Calculated properties

## HfO2 in Pca21, -1.2% biaxial strain in the (001) plane
DFT-PBEsol results
strain energy: 4.849 meV per atom
average in-plane stress (σ$_{xx}$ + σ$_{yy}$)/2 (tensile > 0): -5.920 GPa

## tetragonal Fe$_{4}$V$_{4}$Si$_{7}$ (iron vanadium silicide) in I4/mmm, tetragonal
DFT-PBE results
volume: 12.2 Å^3/atom